Simulation summary

formula & system & functional & remark & distance from the attacked Si to the leaving N [Å] & distance from the attacked Si to the molecule's O [Å] & distance from the molecule's O to the transferred H [Å] & distance from the leaving N to the transferred H [Å] \\
\hline
amorphous Si46N32C26H28 (SiCN:H, [H] = 21 at.%) & reaction Si-N + H2O → Si-OH + H-N of one molecule with one Si-N bond, at one 1.81 Å bond picked as typical, with the attacked Si bonded to 3 N and 1 C, and the leaving N to 3 Si at angles of 113° and 121° to the bond, at the transition state & r2SCAN+rVV10 & the glass is a bond-switching model; other bonds change too; the highest of 2 saddles & 2.06 & 2.35 & 1.86 & 1.04 \\
amorphous Si36N22C28H54 (SiCN:H, [H] = 39 at.%) & reaction Si-N + H2O → Si-OH + H-N of one molecule with one Si-N bond, at one 1.72 Å bond picked as typical, with the attacked Si bonded to 3 N and 1 C, and the leaving N to 1 H and 2 Si at angles of 118° and 128° to the bond, at the transition state & r2SCAN+rVV10 & the glass is a bond-switching model; other bonds change too; leaves out any barrier to the bond's final parting & 1.86 & 2.62 & 1.87 & 1.04 \\